When Pr2Co15Al2 in R-3m, No. 166 is calculated with r²SCAN, the non-4f contribution to the total magnetic moment is 23.59 μB per formula unit, the non-4f contribution to the magnetisation is 1.09 T and the percentage spin polarisation at EF without 4f moments is -47.
We ran r²SCAN on TmCoGe in Pnma and found that its non-4f contribution to the total magnetic moment is 0.00 μB per formula unit.
When Ho2Co3Ge5 in C2/c, No. 15 is calculated with r²SCAN, the non-4f contribution to the total magnetic moment is 1.28 μB per formula unit, the non-4f contribution to the magnetisation is 0.094 T and the percentage spin polarisation at EF without 4f moments is -10.
When ErAgUS4 in Imma, No. 74 is calculated with r2SCAN+rVV10 (remark: 4f levels left out), the non-4f contribution to the total magnetic moment is 2 μB per formula unit, the non-4f contribution to the magnetisation is 0.13 T and the percentage spin polarisation at EF without 4f moments is 100.
When Sr2PrCu2GaO7 in Ima2, No. 46 is calculated with r2SCAN+U, the non-4f contribution to the total magnetic moment is 0.00 μB per formula unit.
When Ba2TmMoO6 in I4/mmm, No. 139 is calculated with r2SCAN+U, the non-4f contribution to the total magnetic moment is 0.00 μB per formula unit.
When Pr3RuO7 in Amm2 is calculated with r²SCAN, the non-4f contribution to the total magnetic moment is 0.00 μB per formula unit.
We ran r2SCAN+U+rVV10 on TbMnInBr6 in P-31c and found that its non-4f contribution to the total magnetic moment is 0.00 μB per formula unit.